- RuSi0.233Zr0.767 (Pm-3m), random alloy: DFT-r2SCAN ΔHf -0.68 eV atom⁻¹
- Ba5Nb0.5Ta3.5O15 (#164), randomly mixed alloy: DFT-r2SCAN ΔHf -3.30 eV atom⁻¹
- LaPrMgPb (F-43m): DFT-r2SCAN ΔHf -0.44 eV atom⁻¹
- Hf0.75Nb2.25Si2 (#127), randomly mixed alloy: DFT-r2SCAN ΔHf -0.76 eV atom⁻¹
- ZnGe0.375Sn0.625P2 (#122), randomly mixed alloy: DFT-r2SCAN ΔHf -0.27 eV atom⁻¹
- Ca4BiSbO (#139), randomly mixed alloy: r2SCAN+rVV10 ΔHf -1.82 eV atom⁻¹
- AgCuCdSiTe4 (I-4): r2SCAN+rVV10 ΔHf -0.19 eV atom⁻¹
- YMo6Se8 (R-3): DFT-r2SCAN ΔHf -0.84 eV atom⁻¹
- TeOF2 (P21): DFT-r2SCAN ΔHf -1.82 eV atom⁻¹
- Al3GaN4 (#8): DFT-r2SCAN ΔHf -1.38 eV atom⁻¹
- Mg2Si0.743Sn0.257 (Fm-3m), random alloy: DFT-r2SCAN ΔHf -0.21 eV atom⁻¹
- MnNb3O6 (C2/m): r2SCAN+U ΔHf -2.62 eV atom⁻¹
- Lu0.5Zr0.5Ge2 (#63), randomly mixed alloy: DFT-r2SCAN ΔHf -0.61 eV atom⁻¹
- Si2.875Fe0.125N4 (P63/m), random alloy: DFT-r2SCAN ΔHf -1.20 eV atom⁻¹
- CdAlBr4 (P-1): r2SCAN+rVV10 ΔHf -1.10 eV atom⁻¹
- PtCdGeO5 (#15): DFT-r2SCAN ΔHf -1.24 eV atom⁻¹
- PaCoTe2 (#160): r2SCAN+rVV10 ΔHf -0.63 eV atom⁻¹
- Co2MnGa0.25Sb0.75 (#225), randomly mixed alloy: DFT-r2SCAN ΔHf -0.19 eV atom⁻¹
- BaSe2F10 (#15): r2SCAN+rVV10 ΔHf -2.43 eV atom⁻¹
- Zr0.25Cr0.75B2 (#191), randomly mixed alloy: DFT-r2SCAN ΔHf -0.45 eV atom⁻¹
- AgInTe0.5Se1.5 (I-42d), random alloy: r2SCAN+rVV10 ΔHf -0.45 eV atom⁻¹
- Tc2CaO8 (#164): r2SCAN+rVV10 ΔHf -1.94 eV atom⁻¹
- ScTi3N4 (Cmmm): DFT-r2SCAN ΔHf -1.99 eV atom⁻¹
- LaRuPt (#227), randomly mixed alloy: DFT-r2SCAN ΔHf -0.68 eV atom⁻¹